Computed values

Ba2SrTi3O9 in P4mm, neutral O vacancy (site 6 of 6), 30-atom cell, from the pure elements | SevenNet-0 (machine-learned potential) | defect formation energy: 4.8 eV
NiNbSi in F-43m, neutral niobium-on-nickel antisite (Nb<sub>Ni</sub>), vs. pure elements, 24 atoms/cell | PET-OMat-S (machine-learned potential) | defect formation energy: 3.2 eV
CuAl in R-3m, neutral copper-on-aluminum antisite (Cu<sub>Al</sub>), Al-rich case, periodic cell with 32 atoms | GGA-PBE | defect formation energy: 0.3 eV
PbZn in Pm-3m, neutral missing zinc atom (v<sub>Zn</sub>), Pb-rich case, periodic cell with 32 atoms | GGA-PBE | defect formation energy: -0.1 eV